Simulation summary

ordered Na0.5Li0.5H [#123], +1% biaxial strain in the (001) plane
functional: PBE
V/N: 11.6 A^3/atom

ScGe2SbTe5 [P3m1]
functional: PBE
theoretical min. direct gap: 0.421 eV

ordered Na0.75Li0.25FeO2 [#1]
functional: PBE
formation enthalpy: -1.55 eV per atom

monoclinic NaOH [#11], +2.25% biaxial strain in the (010) plane, other dimensions held
functional: PBEsol
average nearest-neighbour interatomic distance: 1.421 angstrom
minimum first-shell distance around H: 0.978 angstrom
longest H bond length in the first coordination shell: 0.978 angstrom